Mo((CH3)3CN)2Cl2 adsorbed on Mo(110) precovered with 11.4 O per nm² (surface cell area 1.75 nm²) was studied in rev-vdW-DF2 (remark: the layer rearranges into a higher form than its reference, and a lower one may exist; it may split as it lands; the layer has a lower arrangement that the search missed), where its shortest bond from adsorbate Mo to surface Mo equals 2.57 Å, its shortest bond from adsorbate N to surface Mo equals 2.18 Å, its shortest bond from adsorbate Cl to surface Mo equals 2.54 Å, its longest C-C bond length within the adsorbate equals 1.55 Å, its Mo-H bond length within the adsorbate equals 2.16 Å and its longest Mo-N bond length within the adsorbate equals 2.00 Å.

MoCl4* on Si-terminated tetragonal MoSi2(112) with Mo* preadsorbed at 19.4 nm⁻² (surface cell area 1.24 nm²) was studied in rev-vdW-DF2 (remark: an adsorbed state may be short-lived; it may split as it lands), where its shortest bond from adsorbate Mo to surface Mo equals 2.30 Å, its shortest bond from adsorbate Cl to surface Mo equals 2.40 Å and its longest Mo-Cl bond length within the adsorbate equals 2.48 Å.